First-principles data

r2SCAN predicts that Bi substituting for Al at the unstable stacking fault for 1/6[11-2] slip on (111) in Al (Fm-3m, cubic) has a d$_{min}$(Bi–X) at the site nearest the fault plane, X = any neighboring atom of 2.934 Å, a distance between Bi and its closest neighboring atom, far from the fault of 2.942 Å and a relaxation volume far from the fault of 18.9 Å³.

ωB97M-V//ωB97X-D3(BJ) predicts that gaseous FeF2(CO)2⁺ (cation of: dicarbonyldifluoroiron) (remark: a ground state's spin is unsure) has a multiplicity of the most stable spin state of 6.

ωB97X-D3(BJ) predicts that gaseous MgMe(NH2)⁺ (doublet, cation of: amido(methyl)magnesium) has a Mg–C separation of 2.040 Å, a Mg–N separation of 2.132 Å and an angle C-Mg-N of 180 deg.

r2SCAN-D4//PBE0-D3(BJ) predicts that the gas-phase reaction BiH2(iBu) → BiH + isobutane (remark: not checked against measurements; spin-orbit coupling is treated only roughly) has a reaction enthalpy at 298 K of -28.1 kJ mol⁻¹.

r2SCAN+rVV10 predicts that Ir (single atom) / free-standing pristine 1L 1T-TiS$_{2}$ (adsorbed state, relaxed) (remark: the spin state depends on the k-mesh) has a Hirshfeld atomic spin moment, Ir of 0.00 Bohr magnetons and a total magnetic moment of 0 Bohr magnetons.

DD-r2SCAN predicts that Ga on Zn's site next to a vacancy of Zn in InGaZnO4 (P2/m) (with its cations ordered, in its lowest form at each charge) (remark: not checked against measurements) has a lowest principal value of the force dipole tensor at defect charge q = -1, Fermi level at the top of the valence band (positive when it dilates the crystal) of -6.1 eV, an intermediate principal value of the elastic dipole tensor (positive = expansive) for charge state -1, Fermi level at the VBM of -2.6 eV and a most positive principal value of the elastic dipole tensor for charge state -1, Fermi level pinned at the VBM (positive for an expansive defect) of -1.5 eV.

HSE06 predicts that an O vacancy near the interface of monoclinic HfO2(001) on amorphous SiO2 (0.6 Å into the amorphous SiO2 from interface 2, at a site bonded to 1 Hf + 1 Si) (remark: one site in one model; not converged with the cell's size; this method missed its lab check) has an ε(+2/0) − E$_{VBM}$ (monoclinic HfO$_{2}$) of 3.57 eV, a depth of the (+2/0) transition level below the m-HfO$_{2}$ conduction-band edge of 2.11 eV, an E(+2/0) − E$_{V}$, with E$_{V}$ of amorphous SiO$_{2}$ of 4.18 eV and a conduction band minimum of amorphous SiO$_{2}$ minus the (+2/0) charge transition level of 3.29 eV.

rev-vdW-DF2 gives adsorbed Al(C$_{2}$H$_{5}$)$_{3}$ on the aluminum-terminated (001) surface of θ-phase CuAl$_{2}$ precovered by 8.2 chlorine atoms per square nanometer (cell cross-section 1.46 nm^2) (remark: this method missed its lab check on clean surfaces; the surface itself rearranges) a surface binding energy of the adsorbate, E$_{b}$ (negative if bound) of -0.65 eV.